{"compound": "Ni₃O₄", "space_group": "C2/m, monoclinic", "method": "r2SCAN+U", "formation energy per atom [eV per atom]": -1.01}
{"compound": "NiSe₆I₂", "space_group": "P1̄, triclinic", "method": "r2SCAN+rVV10", "formation energy per atom [eV per atom]": -0.07}
{"compound": "B2 LaMg", "space_group": "Pm-3m", "system": "no spin", "method": "r2SCAN", "formation energy per atom [eV per atom]": -0.12, "measured": "LaMg (Pm-3m): formation enthalpy = -24.3 kJ/mol (298 K)"}
{"compound": "BiAuTe", "space_group": "C2/c, monoclinic", "method": "r2SCAN+rVV10", "formation energy per atom [eV per atom]": -0.12}
{"compound": "Ti₂SbTe₂", "space_group": "P3̄m1, trigonal", "method": "r2SCAN+rVV10", "formation energy per atom [eV per atom]": -0.66}
{"compound": "Th₂Ni₂In", "space_group": "Cmmm, orthorhombic", "method": "r2SCAN", "formation energy per atom [eV per atom]": -0.52}
{"compound": "Cs2AgBi", "space_group": "P63/mmc", "method": "HSEsol", "formation energy per atom [eV per atom]": -0.29}
{"compound": "Na₂MnSnP", "space_group": "P4/nmm, tetragonal", "method": "r2SCAN", "formation energy per atom [eV per atom]": -0.48}
{"compound": "K₂LiCrF₆", "space_group": "Fm3̄m, cubic", "method": "r2SCAN+U", "formation energy per atom [eV per atom]": -3.18}
{"compound": "Rb2CuInBr6", "space_group": "I4/m", "method": "r2SCAN+rVV10", "formation energy per atom [eV per atom]": -1.28}
{"compound": "Hf₂TiN₄", "space_group": "Fd3̄m, cubic", "method": "r2SCAN+rVV10", "formation energy per atom [eV per atom]": -1.77}
{"compound": "Ba₃Sc₄O₉", "space_group": "R3̄, rhombohedral", "method": "r2SCAN", "formation energy per atom [eV per atom]": -3.52}